Calculated properties

| formula | symmetry | system | functional | remark | result |
|---|---|---|---|---|---|
| tetratantalum hafnium pentacarbide | C2/m, monoclinic | - | PET-OMAD-S (machine-learned potential) | - | lowest Γ-point phonon frequency excluding acoustic modes (imaginary reported as negative) 93.54 cm⁻¹ |
| zircon-type ScPO4 | I41/amd | - | PBEsol | - | lowest Γ-point phonon frequency excluding acoustic modes (imaginary reported as negative) 119.1 cm⁻¹; one-third of the trace of the high-frequency dielectric tensor 3.840; static refractive index n(0) averaged over directions 1.960; Δn (n<sub>e</sub> − n<sub>o</sub>) 0.140 |
| GaS | - | sheet, +1.6% uniaxial strain in its plane, at right angles to a shortest lattice vector | PBE | - | lowest Γ-point phonon frequency excluding acoustic modes (imaginary reported as negative) 68.58 cm⁻¹ |
| ThPd<sub>2</sub>H<sub>2</sub> | P6/mmm, hexagonal | - | r2SCAN | - | lowest Γ-point phonon frequency excluding acoustic modes (imaginary reported as negative) 58.82 cm⁻¹ |
| KGaSSe | P-6m2, hexagonal | - | rVV10 | - | lowest Γ-point phonon frequency excluding acoustic modes (imaginary reported as negative) 10.47 cm⁻¹ |
| cupric selenide | P4/nmm, tetragonal | +1.6% [110] uniaxial strain, lateral dimensions fixed | r2SCAN+rVV10 | - | lowest Γ-point phonon frequency excluding acoustic modes (imaginary reported as negative) 100.2 cm⁻¹ |
| Pd<sub>4</sub>SnN<sub>4</sub> | P-43m, cubic | - | PET-OMat-S (machine-learned potential) | - | lowest Γ-point phonon frequency excluding acoustic modes (imaginary reported as negative) -107.1 cm⁻¹ |
| KRbSn<sub>2</sub>I<sub>6</sub> | P4/mmm, tetragonal | - | PBE+D3(BJ) | - | lowest Γ-point phonon frequency excluding acoustic modes (imaginary reported as negative) -58.37 cm⁻¹ |
| tin(IV) oxide | C222<sub>1</sub>, orthorhombic | - | PBE | - | lowest Γ-point phonon frequency excluding acoustic modes (imaginary reported as negative) -65.42 cm⁻¹ |
| Pb<sub>2</sub>Zn<sub>3</sub>S<sub>4</sub>Se | R3m, rhombohedral | - | PET-OMAD-S (machine-learned potential) | - | lowest Γ-point phonon frequency excluding acoustic modes (imaginary reported as negative) -25.82 cm⁻¹ |
| half-Heusler ScAuSn | F-43m, cubic | ε_[001] = +3%, uniaxial | CHGNet 0.3.0+D3(BJ) (machine-learned potential) | - | lowest Γ-point phonon frequency excluding acoustic modes (imaginary reported as negative) 99.71 cm⁻¹ |
| indium(II) selenide | I4/mcm, tetragonal | using the InTe cell parameters | PET-OMAD-S (machine-learned potential) | - | lowest Γ-point phonon frequency excluding acoustic modes (imaginary reported as negative) -38.27 cm⁻¹ |
| cadmium monoxide | P4<sub>2</sub>/mnm, tetragonal | - | PBE+D3(BJ) | - | lowest Γ-point phonon frequency excluding acoustic modes (imaginary reported as negative) 18.71 cm⁻¹ |
| trimagnesium diarsenide | Pn-3m, cubic | using the Mg<sub>3</sub>P<sub>2</sub> cell parameters | PBEsol | - | lowest Γ-point phonon frequency excluding acoustic modes (imaginary reported as negative) -67.85 cm⁻¹; Δn (n<sub>e</sub> − n<sub>o</sub>) 0.000 |
| NbP | I41md | - | PBE | - | lowest Γ-point phonon frequency excluding acoustic modes (imaginary reported as negative) 179.2 cm⁻¹ |
| MgAgN | F-43m, cubic | - | PET-OMat-S (machine-learned potential) | - | lowest Γ-point phonon frequency excluding acoustic modes (imaginary reported as negative) 125.8 cm⁻¹ |
| sodium metabismuthate | R3c, rhombohedral | - | PBEsol | doubtful | lowest Γ-point phonon frequency excluding acoustic modes (imaginary reported as negative) 80.23 cm⁻¹ |
| AuIn<sub>3</sub> | Pm-3n, cubic | - | PBEsol | - | lowest Γ-point phonon frequency excluding acoustic modes (imaginary reported as negative) -33.60 cm⁻¹ |
| Y2ScInN4 | Cm | +2% biaxial strain in the (001) plane | r2SCAN | - | lowest Γ-point phonon frequency excluding acoustic modes (imaginary reported as negative) 90.96 cm⁻¹; one-third of the trace of the high-frequency dielectric tensor 8.347; static refractive index n(0) averaged over directions 2.889 |
| TaTi7Si8 | Pmmm | - | PET-OMAD-S (machine-learned potential) | - | lowest Γ-point phonon frequency excluding acoustic modes (imaginary reported as negative) -29.95 cm⁻¹ |
| InGaPSb | P3m1, trigonal | -2% equibiaxial strain in (0001) | PET-MAD-S 1.6 (machine-learned potential) | - | lowest Γ-point phonon frequency excluding acoustic modes (imaginary reported as negative) 42.42 cm⁻¹ |
| Sc<sub>3</sub>AlIn<sub>2</sub>N<sub>6</sub> | P31m, trigonal | using the Ga<sub>3</sub>AlIn<sub>2</sub>N<sub>6</sub> cell parameters | r2SCAN | - | lowest Γ-point phonon frequency excluding acoustic modes (imaginary reported as negative) 113.7 cm⁻¹; one-third of the trace of the high-frequency dielectric tensor 5.796; static refractive index n(0) averaged over directions 2.408; Δn (n<sub>e</sub> − n<sub>o</sub>) 0.028 |
| Al<sub>2</sub>TaPO<sub>8</sub> | P2, monoclinic | - | PET-OMAD-S (machine-learned potential) | - | lowest Γ-point phonon frequency excluding acoustic modes (imaginary reported as negative) 179.9 cm⁻¹ |
| Ge<sub>3</sub>Si | P3m1, trigonal | - | r2SCAN | - | lowest Γ-point phonon frequency excluding acoustic modes (imaginary reported as negative) 68.18 cm⁻¹ |
| Zn2SSe | R-3m | - | PBE | - | lowest Γ-point phonon frequency excluding acoustic modes (imaginary reported as negative) -117.3 cm⁻¹ |
| BiSbTe<sub>3</sub> | R3m, rhombohedral | - | rev-vdW-DF2 | - | lowest Γ-point phonon frequency excluding acoustic modes (imaginary reported as negative) 43.28 cm⁻¹ |
| Pb<sub>6</sub>SnSe<sub>7</sub> | R-3, rhombohedral | - | SevenNet-0 (machine-learned potential) | - | lowest Γ-point phonon frequency excluding acoustic modes (imaginary reported as negative) 18.08 cm⁻¹ |
| cubic perovskite barium zirconium oxide | - | (110)-plane biaxial strain: +2.4%, cell clamped out of plane | PBE | - | lowest Γ-point phonon frequency excluding acoustic modes (imaginary reported as negative) 30.14 cm⁻¹ |
| YGa2 | P6/mmm | +1.5% uniaxial strain along [0001] | MACE-MPA-0 (machine-learned potential) | - | lowest Γ-point phonon frequency excluding acoustic modes (imaginary reported as negative) 34.18 cm⁻¹ |
| Mg<sub>4</sub>SiGe | R-3m, rhombohedral | - | LDA | doubtful | lowest Γ-point phonon frequency excluding acoustic modes (imaginary reported as negative) 92.73 cm⁻¹ |
| TaNbSe<sub>8</sub> | P422, tetragonal | - | PBEsol | - | lowest Γ-point phonon frequency excluding acoustic modes (imaginary reported as negative) 91.83 cm⁻¹ |
| PbSrZrSnO<sub>6</sub> | F-43m, cubic | - | SevenNet-0 (machine-learned potential) | - | lowest Γ-point phonon frequency excluding acoustic modes (imaginary reported as negative) -157.4 cm⁻¹ |